With SevenNet-0 (machine-learned potential), we obtain for Zr6AgGa2 (space group P-62m) a bulk modulus B of 101 GPa.

Calculations on Y2GeSnO7 (space group Cm) (-2.25% biaxial strain in the (010) plane, other dimensions held) with PBE yield a strain energy of 12.06 meV/atom and an average in-plane normal stress (+ tensile, − compressive) of -5.667 GPa.